Simulation summary

We ran r2SCAN on Al substituting for Ta at the (10-12) twin boundary in WC-type TaN (substituting on the most open Ta site, one solute atom per 0.69 nm²) (remark: not checked against measurements) and found that its E<sub>seg</sub> relative to a substitutional site in bulk TaN (negative if bound) is -1.41 eV.